Calculated properties

| formula | symmetry | system | theory | remark | result |
|---|---|---|---|---|---|
| Sr6YRh(BO3)6 | R-3, No. 148 | hole carriers | HSE06 + spin-orbit coupling | The holes are so heavy that they may hop rather than move in bands, which the calculation assumes | S (900 K, doping 1e+18 cm⁻³) 774 μV K⁻¹; S (900 K, doping 1e+19 cm⁻³) 576 μV K⁻¹; S (900 K, doping 1e+20 cm⁻³) 377 μV K⁻¹; S (900 K, doping 1e+21 cm⁻³) 172 μV K⁻¹ |
| BeCN2 | I-42d, No. 122 | electrons in the conduction band | HSE06 + spin-orbit coupling | - | S (600 K, doping 1e+18 cm⁻³) -642 μV K⁻¹; S (600 K, doping 1e+19 cm⁻³) -444 μV K⁻¹; S (600 K, doping 1e+20 cm⁻³) -252 μV K⁻¹; S (600 K, doping 1e+21 cm⁻³) -106 μV K⁻¹ |
| AlB2-type YSi2 | - | Si 2p3/2 core level | HSE06 | - | XPS binding energy referenced to EF 99.25 eV |
| Sb3SeS3 | P-1, No. 2 | - | HSE06 + spin-orbit coupling | - | intrinsic Seebeck coefficient along the direction of highest electrical conductivity at 300 K -4 μV K⁻¹; intrinsic Seebeck coefficient along the direction of highest electrical conductivity at 600 K -7 μV K⁻¹; intrinsic Seebeck coefficient along the direction of highest electrical conductivity at 900 K -10 μV K⁻¹; intrinsic S at T = 300 K along the principal axis with the second-largest σ 27 μV K⁻¹; intrinsic S at T = 600 K along the principal axis with the second-largest σ 48 μV K⁻¹; intrinsic S at T = 900 K along the principal axis with the second-largest σ 61 μV K⁻¹ |
| BaP2 | P21/c | - | HSE06 + spin-orbit coupling | - | thermopower of the undoped material at 600 K assuming DOS-proportional scattering -890 μV K⁻¹; thermopower of the undoped material at 900 K assuming DOS-proportional scattering -614 μV K⁻¹ |
| MgGaRhO4 | Imma, No. 74 | electrons in the conduction band | r²SCAN + spin-orbit coupling | The undoped crystal's own electrons and holes change the coefficient by 10 μV/K or more up to 10¹⁸ per cm³ at 900 K, and the second set's often at heavier doping and lower temperature too. Those values hang on the gap, and on giving electrons and holes the same relaxation time. r2SCAN usually makes a gap too narrow. HSE06 gives these bands a gap of 2.60 eV | peak relaxation-time-normalized power factor at 300 K 11 ×10¹⁰ W/(m K² s); peak relaxation-time-normalized power factor at 600 K 33 ×10¹⁰ W/(m K² s); peak relaxation-time-normalized power factor at 900 K 57 ×10¹⁰ W/(m K² s) |
| CrVO4-type VPO4 | Cmcm, No. 63 | - | r²SCAN+U | - | mean on-site force constant Φii of V 315 N/m; mean on-site force constant Φii of P 969 N/m; mean on-site force constant Φii of O 351 N/m |
| CaBi2F12 | P-1, No. 2 | electrons in the conduction band | HSE06 + spin-orbit coupling | - | S (600 K, doping 1e+18 cm⁻³) -599 μV K⁻¹; S (600 K, doping 1e+19 cm⁻³) -401 μV K⁻¹; S (600 K, doping 1e+20 cm⁻³) -210 μV K⁻¹; S (600 K, doping 1e+21 cm⁻³) -57 μV K⁻¹ |
| Zn3MoN4 | Pmn21 | electrons | r²SCAN + spin-orbit coupling | - | peak relaxation-time-normalized power factor at 300 K 20 ×10¹⁰ W/(m K² s); peak relaxation-time-normalized power factor at 600 K 34 ×10¹⁰ W/(m K² s); peak relaxation-time-normalized power factor at 900 K 38 ×10¹⁰ W/(m K² s) |
| cubic TiP2O7 | Pa-3, No. 205 | - | r2SCAN | - | centre of the most intense infrared absorption band 1072 cm⁻¹; integrated intensity of the strongest infrared absorption band 8725 km/mol; total infrared intensity 18205 km/mol; largest ωLO among the polar modes 1285 cm⁻¹ |
| Cu2HgGeTe2Se2 | C2, No. 5 | - | r²SCAN+rVV10 | - | Cu–Se nearest-neighbor distance 2.39 Å; Ge–Se nearest-neighbor distance 2.42 Å; Cu–Te nearest-neighbor distance 2.56 Å; Hg–Se nearest-neighbor distance 2.71 Å |
| LaYCu2O2Se2 | P4mm, No. 99 | - | r2SCAN | - | n (E ⊥ c) 2.740; n (E ∥ c) 2.525 |
| CePdBi | F-43m, No. 216 | 300 K | r²SCAN+rVV10 | - | cubic anharmonicity of the forces at classical thermal amplitudes as a percentage of the harmonic term 17; percentage contribution of four-phonon processes to the scattering of heat-carrying phonons 12; coherences' conductivity κC as a percentage of total lattice thermal conductivity 1 |
| ZnAl2SeS3 | P1, No. 1 | electrons in the conduction band | r²SCAN + spin-orbit coupling | - | largest ratio of power factor to scattering time at 300 K with a thermopower of at least 100 μV/K in magnitude 5.4 ×10¹⁰ W/(m K² s); largest ratio of power factor to scattering time at 600 K with a thermopower of at least 100 μV/K in magnitude 28 ×10¹⁰ W/(m K² s) |
| Sr8V6O19 | C2, No. 5 | - | r²SCAN+U | - | gravimetric heat capacity at constant volume (298 K) 0.506 J g⁻¹ K⁻¹ |
| DyIr3B2 | P6/mmm, No. 191 | - | HSE06 | - | carrier concentration n = p in the undoped material at 300 K 2.1e+21 cm⁻³; carrier concentration n = p in the undoped material at 600 K 2.2e+21 cm⁻³; carrier concentration n = p in the undoped material at 900 K 2.3e+21 cm⁻³ |